Calculated properties

- GeO₈SiSn₂ in I-4, No. 82, (100) plane strained biaxially by +1.5%: PBEsol+D3 (remark: doubtful) harmonic mean of the directional hole effective masses 0.762 mₑ
- pyrochlore silver tantalate in Fd-3m, No. 227, (110) plane strained biaxially by +1.2%: DFT-r2SCAN (remark: doubtful) harmonic mean of the directional hole effective masses 1.135 mₑ